Computed values

LAK with a full core hole on r2SCAN geometries predicts that an O atom (neighbours Ga at 1.86 Å (which has 5 O), Zn at 1.88 Å (5 O), In at 2.10 Å (6 O), Zn at 2.15 Å (5 O)) in melt-quenched amorphous InGaZnO<sub>4</sub> (quench rate 3 K/ps) (defect-free, quenched sample 3, 1 eV broadening, energy scale calibrated to ZnO's measured peak) (remark: such values missed their lab check; a learned potential made the glass) has a rising-edge energy at 0.25 Mb in the O K-edge absorption spectrum of 532.31 eV, an E<sub>centroid</sub> (O K-edge XAS, 528–548 eV) of 539.42 eV, an O K-edge XANES peak energy (peak 1 of 3) of 534.3 eV, an absorption peak position E<sub>peak</sub> at the O K edge (peak 2 of 3) of 539.0 eV and an O K-edge absorption peak energy (3rd of 3 peaks) of 541.3 eV.
r2SCAN with half a core hole predicts that an O atom (neighbours Ga at 1.84 Å (which has 4 O), Zn at 1.94 Å (4 O), Zn at 2.00 Å (4 O), In at 2.41 Å (5 O)) in amorphous In-Ga-Zn oxide (In:Ga:Zn = 1:1:4) (defect-free, quenched sample 3, 1 eV broadening, energy scale calibrated to ZnO's measured peak) (remark: such values missed their lab check; a learned potential made the glass) has a rising-edge energy at 0.25 Mb in the O K-edge absorption spectrum of 532.27 eV, an E<sub>centroid</sub> (O K-edge XAS, 528–548 eV) of 538.95 eV, an O K-edge XANES peak energy (peak 1 of 2) of 537.7 eV and an absorption peak position E<sub>peak</sub> at the O K edge (peak 2 of 2) of 543.3 eV.
LAK with a full core hole on r2SCAN geometries predicts that an O atom (of a hydroxyl; neighbours Zn at 2.04 Å (which has 4 O), In at 2.21 Å (6 O), In at 2.25 Å (6 O); H at 1.008 Å; 1.01 Å from the defect) at interstitial H (charge +1; as a hydroxyl; nearest metals In at 2.3 Å, Zn at 2.5 Å, In at 2.6 Å, In at 2.6 Å and In at 2.9 Å) in amorphous In-Zn oxide (In:Zn = 1:1) (1 eV broadening, energy scale calibrated to ZnO's measured peak) (remark: such values missed their lab check; a learned potential made the glass) has a rising-edge energy at 0.25 Mb in the O K-edge absorption spectrum of 533.32 eV, an E<sub>centroid</sub> (O K-edge XAS, 528–548 eV) of 539.17 eV, an O K-edge XANES peak energy (peak 1 of 2) of 538.6 eV and an absorption peak position E<sub>peak</sub> at the O K edge (peak 2 of 2) of 539.9 eV.
LAK with a full core hole on r2SCAN geometries predicts that an O atom (neighbours Zn at 1.90 Å (which has 4 O), In at 2.03 Å (6 O), In at 2.05 Å (6 O)) in amorphous In-Ga-Zn-O (In:Ga:Zn = 3:1:2) (defect-free, quenched sample 4, rearranged to a lower form, 1 eV broadening, energy scale calibrated to ZnO's measured peak) (remark: such values missed their lab check; a learned potential made the glass) has a rising-edge energy at 0.25 Mb in the O K-edge absorption spectrum of 531.51 eV, an E<sub>centroid</sub> (O K-edge XAS, 528–548 eV) of 538.23 eV, an O K-edge XANES peak energy (peak 1 of 2) of 533.2 eV and an absorption peak position E<sub>peak</sub> at the O K edge (peak 2 of 2) of 539.0 eV.
r2SCAN with a full core hole predicts that an O atom (neighbours Ga at 1.84 Å (which has 4 O), Ga at 1.90 Å (5 O), Ga at 1.91 Å (3 O); 3.06 Å from the defect) at an O vacancy (charge 0; the missing O was bonded to 3 Ga; nearest metals Ga at 1.5 Å, Ga at 1.7 Å, Ga at 2.2 Å, Ga at 3.3 Å and Ga at 3.5 Å) in amorphous Ga2O3 (1 eV broadening, energy scale calibrated to ZnO's measured peak) (remark: such values missed their lab check; a learned potential made the glass) has a rising-edge energy at 0.25 Mb in the O K-edge absorption spectrum of 532.78 eV, an E<sub>centroid</sub> (O K-edge XAS, 528–548 eV) of 539.08 eV, an O K-edge XANES peak energy (peak 1 of 4) of 534.7 eV, an absorption peak position E<sub>peak</sub> at the O K edge (peak 2 of 4) of 538.6 eV, an O K-edge absorption peak energy (3rd of 4 peaks) of 543.4 eV and an energy of the 4th of 4 peaks in the oxygen K-edge X-ray absorption spectrum of 546.9 eV.
LAK with a full core hole on r2SCAN geometries predicts that an O atom (neighbours Zn at 1.90 Å (which has 3 O), Zn at 1.98 Å (4 O), Zn at 2.00 Å (4 O), In at 2.24 Å (6 O); 2.55 Å from the defect) at an O vacancy (charge +2; the missing O was bonded to 2 In and 2 Zn; nearest metals Zn at 2.1 Å, In at 2.1 Å, In at 2.5 Å, Zn at 2.7 Å and Zn at 3.3 Å) in amorphous In-Ga-Zn-O (In:Ga:Zn = 1:1:2) (1 eV broadening, energy scale calibrated to ZnO's measured peak) (remark: such values missed their lab check; a learned potential made the glass) has a rising-edge energy at 0.25 Mb in the O K-edge absorption spectrum of 531.55 eV, an E<sub>centroid</sub> (O K-edge XAS, 528–548 eV) of 538.63 eV, an O K-edge XANES peak energy (peak 1 of 3) of 535.0 eV, an absorption peak position E<sub>peak</sub> at the O K edge (peak 2 of 3) of 538.1 eV and an O K-edge absorption peak energy (3rd of 3 peaks) of 545.4 eV.
r2SCAN with half a core hole gives an O atom (neighbours Ga at 1.84 Å (which has 4 O), Zn at 2.00 Å (4 O), In at 2.20 Å (6 O), In at 2.44 Å (6 O)) in amorphous In-Ga-Zn oxide (In:Ga:Zn = 5:1:3) (defect-free, quenched sample 2, 1 eV broadening, energy scale calibrated to ZnO's measured peak) (remark: such values missed their lab check; a learned potential made the glass) a rising-edge energy at 0.25 Mb in the O K-edge absorption spectrum of 532.15 eV, an E<sub>centroid</sub> (O K-edge XAS, 528–548 eV) of 538.64 eV, an O K-edge XANES peak energy (peak 1 of 2) of 534.0 eV and an absorption peak position E<sub>peak</sub> at the O K edge (peak 2 of 2) of 537.5 eV.
r2SCAN with half a core hole gives the mean spectrum of 8 random O atoms in amorphous In-Ga-Zn-O (In:Ga:Zn = 2:2:1) (defect-free, quenched sample 2, 1 eV broadening, energy scale calibrated to ZnO's measured peak) (remark: such values missed their lab check; a learned potential made the glass) a rising-edge energy at 0.25 Mb in the O K-edge absorption spectrum of 531.66 eV, an E<sub>centroid</sub> (O K-edge XAS, 528–548 eV) of 538.65 eV and an O K-edge NEXAFS peak energy (sole peak) of 538.7 eV.